Compound	System	Method	Remark	Result
an O vacancy in amorphous InGaZnO4 of low density (5.24 g/cm³)	168-atom sample no. 3	r2SCAN + transition-state theory	a learned potential made the glass; not checked against measurements; corrected for the glass's own relaxation	log10 of the defect diffusivity in cm²/s, charge +2, 100 °C -21.2; log10 of the defect diffusivity in cm²/s, charge +2, 200 °C -16.5; log10 of the defect diffusivity in cm²/s, charge +2, 300 °C -13.5; log10 of the defect diffusivity in cm²/s, charge +2, 400 °C -11.4
oxygen vacancy in amorphous In–Ga–Zn–O (In:Ga:Zn = 5:1:6)	model 5 (162 atoms/cell)	HSE06 (relaxed in HSE06) + transition-state theory with r2SCAN prefactors	a learned potential made the glass; not checked against measurements	log10 of the defect diffusivity in cm²/s, charge +2, 100 °C -15.5; log10 of the defect diffusivity in cm²/s, charge +2, 200 °C -12.4; log10 of the defect diffusivity in cm²/s, charge +2, 300 °C -10.5; log10 of the defect diffusivity in cm²/s, charge +2, 400 °C -9.1
oxygen vacancy in amorphous In–Ga–Zn–O (In:Ga:Zn = 2:3:1)	model 7 (174 atoms/cell)	HISS + transition-state theory with r2SCAN prefactors	a learned potential made the glass; not checked against measurements; a lower path may be missing	log10 of the defect diffusivity in cm²/s, charge +2, 100 °C -23.7; log10 of the defect diffusivity in cm²/s, charge +2, 200 °C -19.0; log10 of the defect diffusivity in cm²/s, charge +2, 300 °C -16.0; log10 of the defect diffusivity in cm²/s, charge +2, 400 °C -13.8
interstitial H in amorphous In-Ga-Zn oxide (In:Ga:Zn = 1:3:6)	154-atom sample no. 6	r2SCAN + transition-state theory	a learned potential made the glass; the activation energy is too high, to judge by measurements	log10 D (cm²/s) at 100 °C, EF at the CBM, with trapping in charge state -1 -13.5; log10 D (cm²/s) at 200 °C, EF at the CBM, with trapping in charge state -1 -10.9; log10 D (cm²/s) at 300 °C, EF at the CBM, with trapping in charge state -1 -9.3; log10 D (cm²/s) at 400 °C, EF at the CBM, with trapping in charge state -1 -8.2
an O vacancy in amorphous In-Zn oxide (In:Zn = 1:3)	153-atom sample no. 5	r2SCAN + transition-state theory	a learned potential made the glass; not checked against measurements	log10 of the defect diffusivity in cm²/s, charge +2, 100 °C -15.1; log10 of the defect diffusivity in cm²/s, charge +2, 200 °C -12.1; log10 of the defect diffusivity in cm²/s, charge +2, 300 °C -10.1; log10 of the defect diffusivity in cm²/s, charge +2, 400 °C -8.7
an O vacancy in amorphous Ga2O3	180-atom sample no. 1	r2SCAN + transition-state theory	a learned potential made the glass; not checked against measurements	log10 of the defect diffusivity in cm²/s, charge +2, 100 °C -27.4; log10 of the defect diffusivity in cm²/s, charge +2, 200 °C -21.7; log10 of the defect diffusivity in cm²/s, charge +2, 300 °C -17.9; log10 of the defect diffusivity in cm²/s, charge +2, 400 °C -15.3
H at an interstitial site in a-In2O3	model 7 (180 atoms/cell)	HISS + transition-state theory with r2SCAN prefactors	a learned potential made the glass; the activation energy is too high, to judge by measurements	log10 of the defect diffusivity in cm²/s, charge +1, 100 °C -18.2; log10 of the defect diffusivity in cm²/s, charge +1, 200 °C -14.7; log10 of the defect diffusivity in cm²/s, charge +1, 300 °C -12.4; log10 of the defect diffusivity in cm²/s, charge +1, 400 °C -10.8
oxygen vacancy in amorphous In–Ga–Zn–O (In:Ga:Zn = 2:1:1)	model 1 (171 atoms/cell)	HISS + transition-state theory with r2SCAN prefactors	a learned potential made the glass; not checked against measurements; corrected for the glass's own relaxation	log10 D (cm²/s) at 100 °C, EF at the CBM, with trapping in charge state 0 -24.8; log10 D (cm²/s) at 200 °C, EF at the CBM, with trapping in charge state 0 -19.5; log10 D (cm²/s) at 300 °C, EF at the CBM, with trapping in charge state 0 -16.1; log10 D (cm²/s) at 400 °C, EF at the CBM, with trapping in charge state 0 -13.6
interstitial H in amorphous In-Ga-O with an In/Ga atomic ratio of 1/2	model 4 (180 atoms/cell)	HISS + transition-state theory with r2SCAN prefactors	a learned potential made the glass; the activation energy is too high, to judge by measurements	log10 of the defect diffusivity in cm²/s, charge +1, 100 °C -23.4; log10 of the defect diffusivity in cm²/s, charge +1, 200 °C -18.8; log10 of the defect diffusivity in cm²/s, charge +1, 300 °C -15.9; log10 of the defect diffusivity in cm²/s, charge +1, 400 °C -13.8
interstitial H in amorphous In-Zn-O with an In/Zn atomic ratio of 1/1	sample average	HISS + transition-state theory with r2SCAN prefactors	a learned potential made the glass; the activation energy is too high, to judge by measurements	log10 D (cm²/s) at 100 °C, EF at the CBM, with trapping in charge state -1 -18.1; log10 D (cm²/s) at 200 °C, EF at the CBM, with trapping in charge state -1 -14.5; log10 D (cm²/s) at 300 °C, EF at the CBM, with trapping in charge state -1 -12.2; log10 D (cm²/s) at 400 °C, EF at the CBM, with trapping in charge state -1 -10.6
an O vacancy in amorphous In-Ga-Zn oxide (In:Ga:Zn = 10:1:1)	177-atom sample no. 6	HSE06 + transition-state theory with r2SCAN prefactors	a learned potential made the glass; not checked against measurements; corrected for the glass's own relaxation	log10 of the defect diffusivity in cm²/s, charge +2, 100 °C -14.8; log10 of the defect diffusivity in cm²/s, charge +2, 200 °C -11.8; log10 of the defect diffusivity in cm²/s, charge +2, 300 °C -9.8; log10 of the defect diffusivity in cm²/s, charge +2, 400 °C -8.5
oxygen vacancy in amorphous In–Ga–Zn–O (In:Ga:Zn = 1:2:1)	model 3 (171 atoms/cell)	DD-PBE0 + transition-state theory with r2SCAN prefactors	a learned potential made the glass; not checked against measurements; the highest saddle's energy is only estimated; corrected for the glass's own relaxation	log10 of the defect diffusivity in cm²/s, charge +2, 100 °C -23.1; log10 of the defect diffusivity in cm²/s, charge +2, 200 °C -18.6; log10 of the defect diffusivity in cm²/s, charge +2, 300 °C -15.7; log10 of the defect diffusivity in cm²/s, charge +2, 400 °C -13.7